Simulation summary

Crystal	Space group	System	Theory	Remark	Result
hcp Cd	No. 194	-2.25% uniaxial strain parallel to [11-20]	hybrid DFT (HSE06)	-	lowest zone-centre optic mode frequency (negative when imaginary) 37.71 cm^-1
ordered Bi2S1.5Se0.5Te	No. 160	-	r2SCAN+D3(BJ)	-	lowest zone-centre optic mode frequency (negative when imaginary) 15.95 cm^-1
Ag2SrGeP	No. 107	-	DFT-PBEsol	-	lowest zone-centre optic mode frequency (negative when imaginary) 65.66 cm^-1; basal-plane resistivity due to electron-phonon scattering at 300 K 14.44 μΩ cm; phonon-limited electrical resistivity ρ_c at 300 K 15.39 μΩ cm; electron-phonon mass enhancement parameter λ 0.233; electronic mean free path ℓ at 300 K 15.02 nm
intermetallic YZnGa	No. 186	-	DFT (r2SCAN)	-	lowest zone-centre optic mode frequency (negative when imaginary) 110.8 cm^-1
lanthanum lutetium sulfide (LaLu3S8)	No. 1	-	DFT-PBEsol	-	lowest zone-centre optic mode frequency (negative when imaginary) 55.18 cm^-1; mean clamped-ion dielectric constant 7.526; static refractive index n(0) averaged over directions 2.743
Al2AgCuS2Se2	No. 1	-	DFT-PBEsol	-	lowest zone-centre optic mode frequency (negative when imaginary) 47.07 cm^-1
potassium lithium antimonide (KLi2Sb)	No. 166	-	HSE12	-	lowest zone-centre optic mode frequency (negative when imaginary) 62.74 cm^-1
calcium titanium iridium germanide (CaTiIr2Ge)	No. 119	-	HISS	-	lowest zone-centre optic mode frequency (negative when imaginary) 118.1 cm^-1
intermetallic TaAu5	No. 12	-	MACE-MPA-0 (machine-learned potential)	doubtful: it relaxed to a cell whose proportions differ from the given one's by over 8%	lowest zone-centre optic mode frequency (negative when imaginary) 56.95 cm^-1
intermetallic YZnSn2	No. 129	(001) biaxial strain, ε = +0.5%	MACE-MPA-0 (machine-learned potential)	-	lowest zone-centre optic mode frequency (negative when imaginary) 47.22 cm^-1
Ga7P3As2Sb2	No. 160	strained +1.2% in shear between [11-20] and [0001]	DFT-PBEsol	-	lowest zone-centre optic mode frequency (negative when imaginary) 31.36 cm^-1
ZnCu2SiSe2Te2	No. 42	-	DFT-PBEsol	-	lowest zone-centre optic mode frequency (negative when imaginary) 50.88 cm^-1